Computed values

Task: estimate the SCAN result for an ultrathin sheet of InTe (indium telluride) [R3m] (layer count 3) (remark: doubtful).
Answer: valence band maximum below the vacuum level 5.1 eV

Task: estimate the GGA-PBEsol result for a (11$\bar{2}$0)-oriented surface of Cd$_3$ZnS$_2$Se$_2$ [R3m] (thickness t = 10.3 Å).
Answer: γ$_{surf}$ 0.3 J m-2

Task: estimate the GGA-PBE result for the (10-10) surface of NiAu [R-3m] (4.9 Å film).
Answer: calculated energy band gap 0.0 eV

Task: estimate the GGA-PBE result for a N-on-C substitution in Rb$_2$PtC$_2$ (rubidium platinum carbide) [P$\bar{3}$m1] (substituted fraction x = 1/12).
Answer: lattice parameter a 5.493 Å, c-axis lattice parameter 5.217 Å, average distance from the impurity site to its closest neighbour 1.221 Å and ΔV/V (per-atom volumes) 0.378 %

Task: estimate the LDA result for YScInN$_3$ (yttrium scandium indium nitride) [I4mm] (remark: doubtful: it includes the strain energy of another functional's geometry).
Answer: ΔH$_f$ -1.5 eV/atom

Q: What does r²SCAN give for a (010)-oriented surface of orthorhombic PdGe (thickness t = 5.4 Å)?
A: The calculated energy band gap is 0.0 eV.

Q: What does LAK give for MnP-type CoP?
A: The density of states N(E) averaged over approximately E$_F$ ± 0.4 eV is 0.440 states/eV per atom.

Task: estimate the GGA-PBEsol result for a (010)-oriented surface of InGa$_2$P$_3$ (indium gallium phosphide) [Imm2] (thickness t = 5.9 Å).
Answer: calculated energy band gap 0.2 eV

Q: What does GGA-PBEsol give for an ultrathin sheet of ordered GaTe$_{0.5}$S$_{0.5}$ (remark: doubtful)?
A: The CBM depth below vacuum is 4.5 eV.

Task: estimate the rev-vdW-DF2 result for a sheet of AlBCO [P3m1] (3 layers) (remark: doubtful).
Answer: CBM depth below vacuum 3.2 eV

Task: estimate the GGA-PBEsol result for an Al-on-Cd substitution in Cd$_2$HgS$_3$ (cadmium mercury sulfide) [Imm2] (doped at 1 in 10, biaxially strained by -0.75% in the (001) plane).
Answer: lattice parameter a 4.104 Å, lattice constant b 12.30 Å, c-axis lattice parameter 5.870 Å, average bond length at the dopant site (4 nearest neighbors) 2.290 Å and ΔV/V (per-atom volumes) -0.516 %

Q: What does r²SCAN give for ZrTa$_5$C$_6$ (zirconium tantalum carbide) [P$\bar{3}$m1]?
A: The density of states N(E) averaged over approximately E$_F$ ± 0.4 eV is 0.283 states/eV per atom.